Calculated properties

Formula & Case & Theory & Remark & Hf 4f7/2 relative binding energy (substrate line set to zero) [eV] & Initial-state contribution to the substrate-referenced hafnium 4f7/2 binding-energy shift [eV] & Final-state term of ΔEB(Hf 4f7/2) relative to the substrate peak [eV] \\
\hline
clean (001) face of HfO2 in the monoclinic phase & surface Hf atom (bonded to 5 O, and to N of the adsorbate; 0.8 Å below the adsorbate-free surface's top heavy atom) beside intact adsorbed NH3, adsorbed at an areal density of 0.95/nm² & r2SCAN ΔSCF on r2SCAN+rVV10 geometries & its lab check passed, but had no case like this; the surface is metastable, as it has a lower form; less sure for a transition metal in a compound & 0.02 & -0.16 & 0.18 \\